Simulation summary

formula; symmetry; system; functional; remark; result
rhombohedral BiNb3(PO4)6; R3; -; r2SCAN; signs depend on the cell's orientation; "piezoelectric coefficient e11 0.01 C/m2; piezoelectric coefficient e14 0.05 C/m2; piezoelectric coefficient e15 0.07 C/m2; piezoelectric coefficient e22 0.13 C/m2; piezoelectric coefficient e31 0.24 C/m2; piezoelectric coefficient e33 0.07 C/m2"
cubic gold(I) sulfide (Au2S); Pn-3m; p-type carriers; HSE06 + SOC; -; maximum power factor divided by relaxation time at 600 K with a Seebeck coefficient magnitude of at least 100 μV/K 9.0 ×10¹⁰ W/(m K² s)
monoclinic Be2Sn2AsP3; C2; -; r2SCAN; signs depend on the cell's orientation; "bare electronic contribution to r61 0.93 pm/V; bare electronic contribution to r43 -1.15 pm/V; bare electronic contribution to r41 -0.66 pm/V; bare electronic contribution to r32 -1.15 pm/V; bare electronic contribution to r12 0.98 pm/V; bare electronic contribution to r52 -0.72 pm/V"
triclinic Ca4Ti3SnSi4O20; P-1; -; r2SCAN; -; total (electronic + ionic) dielectric constant 20.5
tetragonal Cu2ZnZrS4; I-42m; -; r2SCAN; -; "Kurtz–Perry effective second-harmonic generation coefficient dKP 32.6 pm/V; largest nonlinear optical coefficient d with fundamental and second harmonic polarised in the same direction 44.5 pm/V; nonlinear optical Miller delta δM 0.089 pm/V"
La2MgPdO6; P21/c; holes; HSE06 + SOC; -; "Seebeck coefficient S at T = 300 K and doping concentration 1e+18 cm⁻³ 707 μV K⁻¹; Seebeck coefficient S at T = 300 K and doping concentration 1e+19 cm⁻³ 509 μV K⁻¹; Seebeck coefficient S at T = 300 K and doping concentration 1e+20 cm⁻³ 313 μV K⁻¹; Seebeck coefficient S at T = 300 K and doping concentration 1e+21 cm⁻³ 131 μV K⁻¹"
triclinic magnesium hexafluoroarsenate (Mg(AsF6)2); P-1; -; r2SCAN+rVV10; -; "1D u_rms(Mg) at 298 K 0.103 Å; 1D u_rms(As) at 298 K 0.099 Å; 1D u_rms(F) at 298 K 0.128 Å"
2H-chromium diselenide; -; absolute temperature 300 K; r2SCAN+rVV10; -; "lattice contribution to the thermal conductivity parallel to a 40 W m⁻¹ K⁻¹; lattice thermal conductivity κl in the b direction 40 W m⁻¹ K⁻¹; LTC along the c-axis 3.0 W m⁻¹ K⁻¹"
rhombohedral Ca2La3Sb3O14; R-3m; absolute temperature 600 K; r2SCAN; -; "phonon frequency at which cumulative κ_lat reaches 50% of the total 74 cm^-1; phonon frequency at which cumulative κ_lat reaches 90% of the total 313 cm^-1"
TaPt2; Cmcm; -; PBEsol + SOC; -; "electrical resistivity along the a axis at 300 K 41 uOhm cm; b-axis resistivity at 300 K 25 uOhm cm; ρ (I ∥ c) at 300 K 22 uOhm cm"
monoclinic ordered Hf0.5Zr0.5O2; P21; -; r2SCAN; -; "percent a-axis strain at 1% volumetric strain 0.29; per cent change in b-axis length for a unit-cell volume change of 1 per cent 0.35; Δc/c0 in percent at a ΔV/V0 of 1% 0.36"
ZnSeO3·H2O; P21/c; electrons; HSE06 + SOC; -; "Seebeck coefficient S at T = 300 K and doping concentration 1e+18 cm⁻³ -723 μV K⁻¹; Seebeck coefficient S at T = 300 K and doping concentration 1e+19 cm⁻³ -525 μV K⁻¹; Seebeck coefficient S at T = 300 K and doping concentration 1e+20 cm⁻³ -329 μV K⁻¹; Seebeck coefficient S at T = 300 K and doping concentration 1e+21 cm⁻³ -148 μV K⁻¹"
monoclinic BaAu2GeSe2S2; C2; -; r2SCAN and r2SCAN+rVV10; -; "nb 2.466; RI for light linearly polarised in the direction θ = 40° (from z), φ = 0° (from x) 2.575; RI for light linearly polarised in the direction θ = 50° (from z), φ = 180° (from x) 2.766"
AuAsO2; C2; -; r2SCAN+rVV10; -; "max. phonon frequency 887 cm^-1; highest zone-center longitudinal optical phonon frequency 887 cm^-1; phonon band center 323 cm^-1; first-moment Debye temperature 619 K; maximum phonon gap width Δω_max 109 cm^-1; zero-point vibrational energy (ZPVE) 60.0 meV/atom"
hexagonal TbCuPb; P63mc; -; r2SCAN + SOC; The undoped crystal's own electrons and holes change the coefficient by 10 μV/K or more up to 10²⁰ per cm³ at 300 K, up to 10²⁰ at 600 K and up to 10²¹ at 900 K, and the second set's often at heavier doping and lower temperature too. Those values, of which some even have their sign reversed, hang on the overlap, and on giving electrons and holes the same relaxation time. r2SCAN can close a real gap. In the DFT code and without spin-orbit coupling, HSE06 gives these bands no gap; "undoped Seebeck coefficient at 300 K -16 μV K⁻¹; undoped Seebeck coefficient at 600 K -28 μV K⁻¹; undoped Seebeck coefficient at 900 K -34 μV K⁻¹"
monoclinic Y4N2Se2S; C2/m; absolute temperature 600 K; r2SCAN; -; "lattice contribution to the thermal conductivity parallel to a 2.8 W m⁻¹ K⁻¹; lattice thermal conductivity κl in the b direction 4.2 W m⁻¹ K⁻¹; LTC along the c-axis 2.6 W m⁻¹ K⁻¹"